Compound	Space group	Method	Elastic constant C13 [GPa]	Elastic constant C33 [GPa]	Elastic constant C44 [GPa]	Poisson's ratio (Hill average)
Au₂BrI	P4̄2₁m	rVV10	17.50	28.13	8.57	0.346